DFT results

| Compound | Symmetry | Case | Functional | Remark | Result |
|---|---|---|---|---|---|
| Fe2Co2Al7 intermetallic | C2/m, #12 | - | a learned potential, on slabs that it relaxed and DFT didn't | - | Wulff-averaged surface energy from slabs optimized by a machine learning interatomic potential without DFT relaxation 2.02 J/m²; surface area share of the dominant form in the equilibrium morphology (slabs relaxed by ML potential, not DFT) 15 %; Wulff shape flatness (MLIP-relaxed slabs, no DFT relaxation) 1.028; Wulff shape elongation (MLIP-relaxed slabs, no DFT relaxation) 1.12; Wulff shape sphericity (MLIP-relaxed slabs, no DFT relaxation) 0.97 |
| DyMg4O(BO3)3 | Cm, #8 | - | r²SCAN+rVV10 | - | atomic volume 10 Å^3/atom |
| Sc4FeGa12 intermetallic | Im-3m, #229 | - | r²SCAN | - | shear elastic modulus 51 GPa; tensile modulus 128 GPa |
| Al2SnO5 (aluminum tin oxide) | Cmcm, #63 | - | r²SCAN | - | static dielectric constant κ 16 |
| PbMg8Cd7O16 (lead magnesium cadmium oxide) | P-1, #2 | - | a fit to the RPA's screening (on r²SCAN's bands) | - | screening wave vector 1.41 Å⁻¹ |
| ordered CdSnSb1.5P0.5 | C2, #5 | - | HSE06 | - | theoretical direct gap E_g^dir 0.35 eV; theoretical band-gap energy (incl. SOC) 0.21 eV |
| Ti2SnO6 (titanium tin oxide) | Pbcn, #60 | no spin | r²SCAN | - | atomic volume 11 Å^3/atom |
| Mg3NiRh2 intermetallic | Cmmm, #65 | - | r²SCAN | - | atomic volume 14 Å^3/atom |
| Ba8Sr7Bi8ZnIn8O48 | P1 | - | B3LYP | - | E_f -1.9 eV per atom |
| Nb3Ga2 | P4/mbm | - | r²SCAN+rVV10 | - | equilibrium crystal shape (ECS) elongation 1; Wulff shape flatness 1; percentage area of the main crystallographic form in the equilibrium habit 49 %; area-weighted mean surface energy from the Wulff construction 2.619 J/m²; nanoparticle formation energy (size 5 nm) -0.124 eV per atom; sphericity of the Wulff shape 0.96 |
| FeCo6 intermetallic | I4/mmm, #139 | - | r²SCAN | - | net magnetization 2.0 Bohr magnetons per atom |
| CaGa2P2 (calcium gallium phosphide) | P6_3/mmc, #194 | - | r²SCAN+rVV10 | - | bulk modulus B_0 74 GPa |
| Pt2Cu intermetallic | Pnma, #62 | (203)-oriented surface | r²SCAN | - | surface energy 1.7 J/m² |
| ordered Sn0.5Ge0.5O2(331) surface | Cmmm, #65 | - | r²SCAN | - | surface energy 1.4 J/m² |
| Ag3(NO3)Se | P213 | - | r²SCAN+rVV10 | - | shear elastic modulus 9 GPa; tensile modulus 26 GPa |
| HfNb2Mo intermetallic | Immm, #71 | H in an interstitial position | r²SCAN | - | interstitial hydrogen binding energy 0.48 eV; volume change on inserting one H atom 3.1 Å³; Δμ_tot of the cell upon incorporation of a single H atom 0.00 μ_B |
| Sc3AlSi2 (scandium aluminum silicide) | Cmcm, #63 | (113)-oriented surface | r²SCAN+rVV10 | - | work function φ 4.2 eV |
| Cu3Au-type La3In | - | - | r²SCAN+rVV10 | - | crystal density 6.90 g/cm^3; formation energy with respect to competing phases 5 meV per atom; cohesive energy of the solid 4.23 eV per atom; DOS(E_F) 1.31 per eV per atom |
| Pt2Al intermetallic | Pnma, #62 | - | RPBE | +1.16 eV on another face | difference in adsorption energy (H minus CO) calculated with the RPBE functional 0.91 eV |
| Sn2GeF8 | C2/m, #12 | - | HSE06 | - | theoretical band gap E_g 4.9 eV |
| chalcopyrite BeSnAs2 | I-42d, #122 | - | r²SCAN with spin-orbit coupling | - | split-off energy Δ_0 at the VBM in r²SCAN 0.331 eV; valence-band-edge spin splitting calculated with r²SCAN 0.000 meV; linear spin-splitting coefficient at the valence band maximum (r2SCAN) 0.10 eV Å; r2SCAN Rashba fraction of the VBM spin texture 0.00 %; CBM spin splitting (r2SCAN) 0.000 meV |
| Th2Al3Si (thorium aluminum silicide) | P6/mmm, #191 | - | r²SCAN | - | crystal density 7.04 g/cm^3; formation energy with respect to competing phases -3 meV per atom; cohesive energy of the solid 5.11 eV per atom; DOS(E_F) 0.59 per eV per atom |
| ScTiN2 (scandium titanium nitride) | I4_1/amd, #141 | neutral N monovacancy, N-rich | r²SCAN | - | formation energy 3.7 eV |
| Ba6Zn2Ga intermetallic | Fmmm, #69 | - | r²SCAN+rVV10 | - | equilibrium crystal shape (ECS) elongation 1.01; Wulff shape flatness 1.5; percentage area of the main crystallographic form in the equilibrium habit 32 %; area-weighted mean surface energy from the Wulff construction 0.45 J/m²; nanoparticle formation energy (size 5 nm) -0.052 eV per atom; sphericity of the Wulff shape 0.90 |